Calculated properties

1. complexation equilibrium [Pd(C₃H₂O₄)(H₂O)₂](aq) + C₃H₂O₄²⁻(aq) ⇌ [Pd(C₃H₂O₄)₂]²⁻(aq) + 2 H₂O, ligand, in any protonation state: malonate: ωB97M-V/SMD//B3LYP-D4 with no outer waters (remark: this method missed its lab check; the method's mean absolute error on like measurements is 9.3 log units) log10 of the binding constant at 25 °C 15.7, standard Gibbs energy of reaction at 25 °C -89.4 kJ/mol
2. ligand substitution in aqueous medium according to [Cd(C₂H₄NO₂)(H₂O)₄]⁺ + C₂H₄NO₂⁻ → [Cd(C₂H₄NO₂)₂(H₂O)₂] + 2 H₂O, ligand, in any protonation state: glycinate: LC-ωPBE-D3(BJ)/SMD//B3LYP-D4 with no outer waters (remark: the same calculation in ωB97M-V/SMD missed its lab check; the method's mean absolute error on like measurements is 10.4 log units) log10 of the binding constant at 25 °C 11.1